Computed values

- cubic Ti$_7$Pt$_8$AlSi$_8$ (F$\bar{4}$3m, no. 216): r2SCAN ΔE$_f$ -1.00 eV per atom
- tetragonal Li$_6$Ba$_8$Mg$_2$NF$_{23}$ (I4/mmm, no. 139): r2SCAN ρ 5.20 g/cm^3, ΔE vs. competing phases 27 meV per atom, atomisation energy per atom 5.01 eV per atom
- tetragonal CaLaAsTe (P4/mmm, no. 123), face: (0 0 1): r2SCAN+rVV10 mean specific surface energy of the Wulff polyhedron 0.57 J/m^2, proportion of the equilibrium particle surface occupied by the dominant facet type 64 %, particle flatness (Wulff model) 1.14, elongation of the equilibrium crystal habit 1, ECS sphericity 0.80, formation energy ΔE$_f$ for a 5 nm crystallite -1.638 eV per atom
- MgSc6Hf(AsO4)8 (I-42m): r2SCAN ΔE$_f$ -2.42 eV per atom
- ScIrO3 (R-3): HSE06 computed band gap 3.35 eV
- monoclinic In$_7$As$_5$Te$_3$ (Cc, no. 9): r2SCAN+rVV10 cell volume per atom 30.6 Å³ per atom
- Ga2CrTe4 (P-3m1): r2SCAN+rVV10 exfoliation energy 18.3 meV/Å², exfoliation energy without dispersion correction 4.8 meV/Å²
- tetragonal Sc$_2$ReSi$_2$ (P4/mbm, no. 127): r2SCAN rigidity modulus 106 GPa, Young modulus 257 GPa